Computed values

r2SCAN+D3(BJ) predicts that substitutional Cd on the Al site (site 2 of 2) in D022 Al3Nb (1 of 27 replaced) (remark: doubtful: it includes the strain energy of another functional's geometry) has a substitution energy of 1.28 eV.
r2SCAN meta-GGA predicts that W on a lattice site in cubic Ni in Fm-3m, cubic (1 of 27 replaced) (remark: doubtful: it includes the strain energy of another functional's geometry) has a substitution energy of 0.26 eV.
r2SCAN meta-GGA predicts that substitutional Se on the S site in tetragonal ordered Cs1.5K0.5S in P-4m2, tetragonal (1 of 8 replaced) has a substitution energy of -0.09 eV.
r2SCAN+rVV10 predicts that substitutional Mg on the In site in rhombohedral FeInB2O6 in R-3, rhombohedral (1 of 7 replaced) (remark: not the ground state) has a substitution energy of -0.57 eV.
GGA-PBEsol gives Cd substituting for Al in Y4AlS3 in Cmmm (1 in 4) a substitution energy of 0.25 eV.
HSE06 hybrid DFT predicts that substitutional Ir on the Rh site (next to 12 Rh) in cubic Rh7Ta in Fm-3m, cubic (1 of 28 replaced) (remark: doubtful: it includes the strain energy of another functional's geometry) has a substitution energy of -0.20 eV.
r2SCAN meta-GGA predicts that Cd substituting for Al (site 2 of 2) in InAl2B2As5 in Cm (1 in 6) has a substitution energy of 1.57 eV.
DFT-LDA predicts that substitutional Cl on the Se site (next to 6 Pb) in monoclinic SnPb4S3Se2 in Cm, monoclinic (1 of 6 replaced) has a substitution energy of -0.53 eV.